Calculated properties

Task: estimate the r²SCAN+rVV10 on r²SCAN geometries result for the recoil ejection of N from the surface of initially clean Mo(110) with 7.2 N atoms added per nm² (momentum imparted along the outward normal to the topmost atom, N, held to the surface by 3 N-Mo bonds, 0.84 nm² surface cell at 0 K) (remark: the same calculation in r2SCAN missed its lab check on differences between elements' cohesive energies).
Answer: vertical dissociation energy for removing a neutral nitrogen atom at fixed geometry 6.49 eV

Q: What does r²SCAN give for the recoil ejection of Hf from the surface of hydroxylated monoclinic HfO₂(-111) surface carrying 2.3 terminal and 2.3 bridging OH per nm², modified by Br substitution of OH at 0.8 per nm² (outward normal recoil of Hf (6 Hf-O, 1 Hf-Br surface bonds, depth 2.12 Å below the top atom), cell area 1.31 nm², 0 K) (remark: not checked against measurements)?
A: The vertical dissociation energy for removing a neutral hafnium atom at fixed geometry is 24.80 eV.